{"compound": "Zr₃Rh₂IrZn₃", "space_group": "P6̄2m, no. 189", "method": "DFT (r2SCAN)", "theoretical energy gap [eV]": 0.00}